First-principles data

Compound	Space group	System	Method	Result
MoAu5	P-62m, No. 189	+2% (0001) biaxial strain, out-of-plane dimension fixed	PBEsol	density of states within about 0.2 eV of the Fermi level 0.568 states/eV per atom; spin polarisation near the Fermi level 16.01 %; largest spin moment on one atom 0.706 μB; energy relative to the unstrained cell 17.67 meV/atom; mean in-plane stress, positive in tension 7.862 GPa
Ti2VRuN4	P-6m2, No. 187	constrained to the Ti2ZrRuN4 lattice	MS-PBEl	density of states within about 0.2 eV of the Fermi level 0.474 states/eV per atom
Ce4IrSeS2	P2/m, No. 10	-	PBEsol+SOC	density of states within about 0.2 eV of the Fermi level 3.448 states/eV per atom; largest spin moment on one atom 0.406 μB; largest orbital moment on one atom, in size 0.343 μB
Ta4CoAl3	Cm, No. 8	-	PBEsol	density of states within about 0.2 eV of the Fermi level 0.843 states/eV per atom; spin polarisation near the Fermi level -5.01 %; largest spin moment on one atom 0.478 μB
W2CoNiSi2	R-3m, No. 166	-	HSE03	density of states within about 0.2 eV of the Fermi level 0.613 states/eV per atom
Zr3NbC2N2	R-3m, No. 166	-	optPBE-vdW	density of states within about 0.2 eV of the Fermi level 0.320 states/eV per atom
Y2RuZnC	P4/mmm, No. 123	+1% biaxial strain parallel to (100)	optPBE-vdW	density of states within about 0.2 eV of the Fermi level 0.336 states/eV per atom; energy relative to the unstrained cell 3.645 meV/atom; mean in-plane stress, positive in tension 3.018 GPa
In3Pt2Ga4	C2/m, No. 12	constrained to the Mg3Pt2Ga4 lattice	OFR2	density of states within about 0.2 eV of the Fermi level 0.414 states/eV per atom
Ga5As2Sb3	R-3m, No. 166	-	r²SCAN	density of states within about 0.2 eV of the Fermi level 0.483 states/eV per atom
UAgGa	P63/mmc, No. 194	-	HSE06	density of states within about 0.2 eV of the Fermi level 0.325 states/eV per atom; spin polarisation near the Fermi level -1.69 %; largest spin moment on one atom 2.505 μB
Ta7Mo	P4/mmm	-	mBEEF	density of states within about 0.2 eV of the Fermi level 1.242 states/eV per atom
Ir5Si3	Cmmm, No. 65	-	r²SCAN	density of states within about 0.2 eV of the Fermi level 0.270 states/eV per atom
SrCaPd2Al4Si2	C2, No. 5	+1.2% biaxial strain parallel to (100)	PBEsol	density of states within about 0.2 eV of the Fermi level 0.290 states/eV per atom; energy relative to the unstrained cell 2.526 meV/atom; mean in-plane stress, positive in tension 1.747 GPa
Sc3Sn	Pm-3m, No. 221	-	PBEsol	density of states within about 0.2 eV of the Fermi level 1.957 states/eV per atom; mean Fermi velocity 1.941 10⁵ m/s; shear modulus (Hill average) 33.20 GPa; Young's modulus (Hill average) 86.02 GPa; elastic constant C11 99.55 GPa; elastic constant C12 55.42 GPa
Sc4O	Cmce, No. 64	sheared by +3.6% between the [001] and [010] axes	LDA	density of states within about 0.2 eV of the Fermi level 1.658 states/eV per atom
PuNTe	P4/nmm, No. 129	-	r²SCAN	density of states within about 0.2 eV of the Fermi level 0.574 states/eV per atom; spin polarisation near the Fermi level 45.87 %; largest spin moment on one atom 4.027 μB